crystal & space group & system & theory & remark & result \\
\hline
CdZnCo2F8 & Cmmm & at 300 K & r2SCAN+U & - & third-order anharmonic force in classically sampled thermal configurations as a percent of the harmonic force 22; percentage contribution of four-phonon processes to the scattering of heat-carrying phonons 19; coherence contribution to lattice thermal conductivity in percent 13 \\
trigonal MoW$_3$Se$_6$S$_2$ & P3m1, #156 & - & r2SCAN+rVV10 & - & mean on-site interatomic force constant (IFC) for W 385 N/m; mean on-site interatomic force constant (IFC) for Mo 366 N/m; mean on-site interatomic force constant (IFC) for Se 206 N/m; mean on-site interatomic force constant (IFC) for S 209 N/m \\
tetragonal CdAg$_2$O$_4$ & I4$_1$/a, #88 & temp. 300 K & r²SCAN & - & third-order anharmonic force in classically sampled thermal configurations as a percent of the harmonic force 15; percentage contribution of four-phonon processes to the scattering of heat-carrying phonons 9; coherence contribution to lattice thermal conductivity in percent 5 \\
rhombohedral Al$_3$CoO$_6$ & R3, #146 & - & r2SCAN+U & signs depend on the cell's orientation & piezoelectric coefficient d$_{11}$ -0.2 pC/N; piezoelectric coefficient d$_{14}$ 0.1 pC/N; piezoelectric coefficient d$_{15}$ 1.3 pC/N; piezoelectric coefficient d$_{22}$ 0.4 pC/N; piezoelectric coefficient d$_{31}$ 0.5 pC/N; piezoelectric coefficient d$_{33}$ -0.4 pC/N \\
orthorhombic Sr$_3$BaGe$_2$ & Pmc2$_1$, #26 & - & r2SCAN + spin-orbit coupling & The undoped crystal's own electrons and holes change the coefficient by 10 μV/K or more up to 10¹⁸ per cm³ at 600 K and up to 10¹⁹ at 900 K, and the second set's often at heavier doping and lower temperature too. Those values, of which some even have their sign reversed, hang on the gap, and on giving electrons and holes the same relaxation time. r2SCAN usually makes a gap too narrow. HSE06 gives these bands a gap of 0.54 eV & intrinsic σ/τ at 300 K 0.0011 ×10¹⁸ per Ω m s; intrinsic σ/τ at 600 K 0.10 ×10¹⁸ per Ω m s; intrinsic σ/τ at 900 K 0.60 ×10¹⁸ per Ω m s \\
ringwoodite (magnesium orthosilicate) & - & electrons in the conduction band & r2SCAN + spin-orbit coupling & - & max. power factor/τ (T = 300 K) 2.6 ×10¹⁰ W/(m K² s); max. power factor/τ (T = 600 K) 7.3 ×10¹⁰ W/(m K² s); max. power factor/τ (T = 900 K) 13 ×10¹⁰ W/(m K² s) \\
monoclinic PdNb$_2$S$_6$ & C2/m, #12 & - & r2SCAN + spin-orbit coupling & The undoped crystal's own electrons and holes change the coefficient by 10 μV/K or more up to 10²⁰ per cm³ at 300 K, up to 10²⁰ at 600 K and up to 10²¹ at 900 K, and the second set's often at heavier doping and lower temperature too. Those values, of which some even have their sign reversed, hang on the overlap, and on giving electrons and holes the same relaxation time. r2SCAN can close a real gap. HSE06 gives these bands a gap of 0.01 eV & n$_i$ at 300 K 3.9e+20 per cm³; n$_i$ at 600 K 4.2e+20 per cm³; n$_i$ at 900 K 4.8e+20 per cm³ \\
Rb2CeO3 & C2/m & at 300 K & r²SCAN & - & third-order anharmonic force in classically sampled thermal configurations as a percent of the harmonic force 18; percentage contribution of four-phonon processes to the scattering of heat-carrying phonons 20; coherence contribution to lattice thermal conductivity in percent 26 \\
CdIn2S4 & Fd-3m & electrons & HSE06 + spin-orbit coupling & - & thermopower at 900 K for a doping level of 1e+18 cm⁻³ -394 μV K⁻¹; thermopower at 900 K for a doping level of 1e+19 cm⁻³ -206 μV K⁻¹; thermopower at 900 K for a doping level of 1e+20 cm⁻³ -78 μV K⁻¹ \\
monoclinic Ba$_2$CaB$_2$O$_6$ & C2/m, #12 & temp. 300 K & r²SCAN & - & frequency at 50% cumulative lattice thermal conductivity 51 cm-1; frequency at 90% cumulative lattice thermal conductivity 229 cm-1 \\
Ag3VSe3S & R3m & holes & HSE06 + spin-orbit coupling & - & thermopower at 300 K for a doping level of 1e+18 cm⁻³ 455 μV K⁻¹; thermopower at 300 K for a doping level of 1e+19 cm⁻³ 266 μV K⁻¹; thermopower at 300 K for a doping level of 1e+20 cm⁻³ 144 μV K⁻¹; thermopower at 300 K for a doping level of 1e+21 cm⁻³ 67 μV K⁻¹ \\
orthorhombic SnB$_4$S$_7$ & Pmn2$_1$, #31 & - & r²SCAN & - & max. thickness-shear k² 1.4 %; maximum e$_{31}$,f 0.22 C m⁻²; maximum harvesting FOM (e$_{31}$,f)²/(ε_0ε_r) 0.45 GPa \\
monoclinic BeMgS$_2$ & Cm, #8 & - & r²SCAN & signs depend on the cell's orientation & bare electronic contribution to r$_{42}$ 0.15 pm/V; bare electronic contribution to r$_{23}$ 0.15 pm/V; bare electronic contribution to r$_{11}$ -0.38 pm/V; bare electronic contribution to r$_{62}$ 0.13 pm/V; bare electronic contribution to r$_{53}$ 0.30 pm/V; bare electronic contribution to r$_{33}$ -0.23 pm/V \\
lithium tungstate(IV) & - & temp. 300 K & r²SCAN & - & lattice thermal conductivity (κ$_l$) along [100] 4.0 W m-1 K-1; lattice thermal conductivity along the b axis 3.0 W m-1 K-1; κ$_L$ along c 5.7 W m-1 K-1 \\
hexagonal BaAs$_2$O$_6$ & P6$_3$/mcm, #193 & - & r²SCAN & - & barium phonon band centre 105 cm-1; arsenic phonon band centre 316 cm-1; oxygen phonon band centre 496 cm-1 \\
rhombohedral BiKTe$_2$ & R$\bar{3}$m, #166 & temp. 300 K & r2SCAN+rVV10 & - & lattice thermal conductivity (κ$_l$) along [100] 1.8 W m-1 K-1; lattice thermal conductivity along the b axis 1.8 W m-1 K-1; κ$_L$ along c 1.4 W m-1 K-1 \\
molybdenite (molybdenum disulfide) & P6$_3$/mmc, #194 & temp. 600 K & r2SCAN+rVV10 & - & lattice heat conductivity 32 W m-1 K-1; lattice thermal conductivity without isotope scattering 35 W m-1 K-1; κ$_{lat}$ (grain size 100 nm) 19 W m-1 K-1; thermal diffusivity α (lattice only) 15 mm²/s; volumetric heat capacity at constant volume 2.17 MJ/(m³ K); anharmonic phonon line width in % of frequency (heat-capacity-weighted average) 0.48 \\
hexagonal Sn$_3$Pt$_2$ & P6$_3$/mmc, #194 & - & r²SCAN & - & axial strain ε$_a$ (%) at a volume strain of 1% 0.34; percent expansion of the c axis for 1% volume expansion 0.32 \\
orthorhombic Te$_2$SeO$_7$ & Pmn2$_1$, #31 & electrons in the conduction band & r2SCAN + spin-orbit coupling & - & max. power factor/τ (T = 300 K) 15 ×10¹⁰ W/(m K² s); max. power factor/τ (T = 600 K) 27 ×10¹⁰ W/(m K² s); max. power factor/τ (T = 900 K) 31 ×10¹⁰ W/(m K² s) \\
trigonal Cu$_2$CaS$_2$ & P$\bar{3}$m1, #164 & - & r²SCAN & without LO-TO splitting & highest phonon wavenumber at q = 0 (without LO–TO splitting) 308 cm-1 \\
Cs2CeCl6 & P-3m1 & holes & HSE06 + spin-orbit coupling & - & thermopower at 600 K for a doping level of 1e+18 cm⁻³ 812 μV K⁻¹; thermopower at 600 K for a doping level of 1e+19 cm⁻³ 613 μV K⁻¹; thermopower at 600 K for a doping level of 1e+20 cm⁻³ 415 μV K⁻¹; thermopower at 600 K for a doping level of 1e+21 cm⁻³ 221 μV K⁻¹ \\
tetragonal Ga$_6$IrSr & P4/mmm, #123 & - & PBEsol + spin-orbit coupling & - & bulk resistivity at room temperature 25 μΩ·cm \\
niobium gallium carbide MAX phase & P6$_3$/mmc, #194 & - & r²SCAN & - & λ 0.43; share of the total EPC constant due to the three lowest-frequency phonon branches 19 %; superconducting transition temperature 0.71 K; anisotropic T$_c$ 0.84 K; T$_c$^McMillan 0.83 K; Allen–Dynes T$_c$ 0.84 K \\
trigonal ZnMgS$_2$ & P3m1, #156 & temp. 600 K & r²SCAN & - & lattice heat conductivity 7.6 W m-1 K-1; lattice thermal conductivity without isotope scattering 7.8 W m-1 K-1; κ$_{lat}$ (grain size 100 nm) 4.7 W m-1 K-1; thermal diffusivity α (lattice only) 4.0 mm²/s; volumetric heat capacity at constant volume 1.90 MJ/(m³ K); anharmonic phonon line width in % of frequency (heat-capacity-weighted average) 2.7 \\